Calculated properties

[PBEsol] MoSiC2 (space group P63mc), (10-10) surface, 5.4 Å film: work function = 4.61 eV
[PBE] CuInTe2 (space group I-42d), (110) surface, 8.9 Å film: mean distance to the nearest neighbour = 2.621 Å, distance between the film's outermost nuclei = 7.099 Å, shortest distance between two atoms = 2.517 Å
[PET-MAD-S 1.6 (machine-learned potential)] monoclinic Sn2Pb3CdS6 (space group Pm, monoclinic): shear modulus (Hill average) = 20.58 GPa, Young's modulus (Hill average) = 53.18 GPa, highest zone-centre vibration of the computed cell = 241.3 cm⁻¹, Poisson's ratio (Hill average) = 0.292, longitudinal speed of sound in a polycrystal = 3.309 km/s, transverse speed of sound in a polycrystal = 1.793 km/s
[PBE] SiO2, (100) film, about 10 Å thick, with S for the outermost O: electron affinity = 3.62 eV
[PBEsol] Pt4Se3STe4, sheet (remark: doubtful: the cell and its end members may not have kept one structure): energy of mixing from PtSeTe and PtSTe as such sheets = -1.336 meV/atom
[B3LYP] BaCaTi2O6 (space group P4/mmm): computed band gap = 3.59 eV
[MACE-MPA-0 (machine-learned potential)] AlIn3GaP3As2 (space group Pm): energy of formation = -0.30 eV/atom
[PBEsol] rhombohedral Ti2CN (space group R-3m, rhombohedral), (10-10) surface, 5.2 Å thick film: mean distance to the nearest neighbour = 1.944 Å, distance between the film's outermost nuclei = 4.167 Å, shortest distance between two atoms = 1.915 Å
[r2SCAN] CuPt-ordered GaP0.5As0.5, (11-20) surface, 5.9 Å thick film: electron affinity = 4.85 eV
[WC] orthorhombic PtRhO4 (space group Cmmm, orthorhombic), (010) surface, 9.6 Å thick film (remark: doubtful: it includes the strain energy of another functional's geometry): surface energy = 1.07 J/m2
[LDA] trigonal PdMnTe2 (space group P-3m1, trigonal), (10-10) surface, 7.1 Å thick film (remark: doubtful: it includes the strain energy of another functional's geometry): surface energy = 0.70 J/m2
[LDA] tetragonal ordered Hf0.5Ti0.5C (space group P4/mmm, tetragonal), (110) surface, 8.9 Å thick film: work function = 4.37 eV